Calculated properties

Task: estimate the HSE06 result for ullmannite-type PdSbSe (at the r2SCAN equilibrium geometry).
Answer: vF (Fermi-surface average) 5.11 ×10⁵ m/s

Q: What does PBE0-D3(BJ)//ωB97X-D3(BJ) give for the gas-phase dissociation Te(tBu)F → Te(tBu) + F (remark: not checked against measurements)?
A: The ΔE_diss(0 K) is 3.52 eV.